Formula & Space group & System & Method & Directionally averaged tensile surface stress [N/m] \\
\hline
(131) TiNb$_2$C$_3$ surface & C2/m & TiNb$_2$C$_3$-terminated, with TiNb$_2$C$_3$ beneath & r2SCAN meta-GGA & 3.0 \\
(010) AgMgGaSe$_3$ surface & Cm & AgMgGaSe$_3$-terminated, with AgMgGaSe$_3$ beneath & r²SCAN+rVV10 & 0.6 \\
(101) CO$_2$ surface & P4$_2$/mnm & O-terminated, with C beneath & r²SCAN+rVV10 & 0.0 \\
Pd2Si & P4/nmm & (111) surface, ending in Si over Pd & r2SCAN meta-GGA & 1.6 \\
(11$\bar{1}$) As$_4$Se$_2$S$_3$ surface & C2/c & Se-terminated, with As beneath & r²SCAN+rVV10 & 0.0 \\
(001) RhSnS surface & P2$_1$/c & Sn-terminated, with RhS beneath & r2SCAN meta-GGA & 0.3 \\
(100) TiMnAl$_2$ surface & P4/mmm & terminated by a half-occupied layer of Al, with TiMn beneath & r2SCAN meta-GGA & 0.8 \\
(110) ScMgCo$_4$ surface & F$\bar{4}$3m & terminated by a half-occupied layer of Co, with ScMgCo$_2$ beneath & r2SCAN meta-GGA & 1.1 \\
(100) Ca$_2$Pt$_6$B surface & Fm$\bar{3}$m & terminated by a half-occupied layer of Ca$_2$Pt$_2$, with Pt$_4$B beneath & r2SCAN meta-GGA & 0.8 \\
(101) C$_{11}$H$_{18}$CdO$_{10}$ surface & P$\bar{1}$ & terminated by H (out of H$_3$O), with H$_2$O (out of H$_3$O) and O beneath & r²SCAN+rVV10 & 0.0 \\
(10$\bar{1}$1) nine-layer rhombohedral BaRuO$_3$ surface & - & terminated by a half-occupied layer of BaO, with Ba beneath & r2SCAN meta-GGA & 0.6 \\
(010) CaBi$_2$ surface & Cmcm & Bi-terminated, with Ca beneath & r²SCAN+rVV10 & 0.4 \\
(10$\bar{1}$0) Pt$_2$Ga$_3$ surface & P$\bar{3}$m1 & terminated by a half-occupied layer of Ga, with PtGa beneath & r2SCAN meta-GGA & 1.3 \\
(10$\bar{2}$) Fe$_2$B$_2$O$_5$ surface & P$\bar{1}$ & O-terminated, with O and Fe$_2$B$_2$O beneath & r²SCAN+U & 0.4 \\
(110) Y$_4$ZrN$_5$ surface & I4/m & Y-terminated, with N beneath & r2SCAN meta-GGA & 1.3 \\
Ni5Ge3 & C2/c & (001) surface, ending in half a plane of Ge over Ni & r2SCAN meta-GGA & 2.0 \\